Crystal & System & Method & Remark & Total electron-impact ionization cross section at 8 eV [Å²] & Total electron-impact ionization cross section at 10 eV [Å²] & Total electron-impact ionization cross section at 12 eV [Å²] & Total electron-impact ionization cross section at 15 eV [Å²] & Total electron-impact ionization cross section at 20 eV [Å²] & Total electron-impact ionization cross section at 30 eV [Å²] \\
\hline
gaseous SiMe2(vinyl) & name: dimethyl(vinyl)silicon & binary-encounter-Bethe (BEB) theory on Hartree-Fock orbitals with an ωB97M-V threshold & not checked against measurements & 0.242 & 0.669 & 1.21 & 2.58 & 5.79 & 10.3 \\
gaseous Al(acac)2 & name: bis(acetylacetonato)aluminium & binary-encounter-Bethe (BEB) theory on Hartree-Fock orbitals with an ωB97M-V threshold & not checked against measurements & 0.875 & 1.37 & 2.19 & 4.07 & 9.62 & 19.0 \\
gaseous Ni(NMe2)2 & name: bis(dimethylamido)nickel & binary-encounter-Bethe (BEB) theory on Hartree-Fock orbitals with an ωB97M-V threshold & not checked against measurements; its ionization threshold is unsure; Hartree-Fock's electronic state may differ from DFT's; a ground state's spin is unsure & 0.130 & 0.596 & 1.27 & 2.74 & 6.37 & 12.0 \\
gaseous Mg(NEtMe)(OH) & name: (ethylmethylamido)(hydroxo)magnesium & binary-encounter-Bethe (BEB) theory on Hartree-Fock orbitals with an ωB97M-V threshold & not checked against measurements & 0.124 & 0.603 & 1.06 & 2.45 & 5.57 & 10.2 \\